DFT results

According to DFT-PBEsol, Pb3ZrTi2O9 (P4mm) has an electron effective mass of 0.80 m0.
At the DFT-PBEsol level, Sr2Cu2SiGe (Pmm2) (under biaxial strain of -1% in the (001) plane) shows a mean atomic volume of 22.2 Å³ per atom.
According to SCAN, BaPbHf2O6 (P4/mmm) (remark: doubtful: it includes the strain energy of another functional's geometry) has a formation energy from the elements of -3.28 eV atom⁻¹.
According to DFT-PBEsol, MgGaTe2I (P2/m) (on the lattice of MgInTe2I) (remark: doubtful) has a DOS near EF (about ±0.2 eV) of 0.177 states/eV per atom.